Calculated properties

[HSE06 (relaxed in HSE06)] O at an interstitial site in a-InGaZnO₄, local structure when q = 0: peroxide unit, one O bound to Ga/In at 1.94/2.21 Å, the other to In/Zn at 2.10/2.17 Å (remark: a learned potential made the glass; not checked against measurements, and a related check on crystals missed; the RPA puts such levels lower in energy; one site in one model): charge-state transition level (0/2-) under the CBM = 1.29 eV